First-principles data

- (101)-oriented α-cristobalite SiO2 with surface concentrations of 2.4 × 10¹⁴ OSi(CH3)3/cm² and 2.4 × 10¹⁴ OH/cm², surface Si atom (bonded to O and 2 C, and to F of the adsorbate; 1.3 Å below the adsorbate-free surface's top heavy atom) beside reacted NF3 (split into CH3F2N (with CH3 from the slab, with no bond to the surface) and F (on Si)), surface coverage 0.61 nm⁻²: r2SCAN ΔSCF on r2SCAN+rVV10 geometries (remark: its lab check passed, but had no case like this; one of several forms of this termination; other products may be lower) Si 2p3/2 XPS peak position on a binding-energy scale zeroed at the adsorbate-free surface's vacuum level and calibrated with one measured line 106.76 eV, binding energy offset of the silicon 2p3/2 photoemission peak from the substrate's own peak -1.08 eV, initial-state term of ΔEB(Si 2p3/2) relative to the substrate line -1.11 eV, final-state term of ΔEB(Si 2p3/2) relative to the substrate peak 0.03 eV
- Cl-terminated Si(100)-(2×1) (one Cl per dimer atom), surface Si atom (bonded to Cl and 2 Si, and to C of the adsorbate; 1.8 Å below the adsorbate-free surface's top heavy atom) beside reacted CF3COOH (inserted into a surface Si-Si bond), surface coverage 0.85 nm⁻²: PBEsol ΔSCF on r2SCAN+rVV10 geometries (remark: other products may be lower) Si 2p3/2 XPS peak position on a binding-energy scale zeroed at the adsorbate-free surface's vacuum level and calibrated with one measured line 106.00 eV, binding energy offset of the silicon 2p3/2 photoemission peak from the substrate's own peak 1.00 eV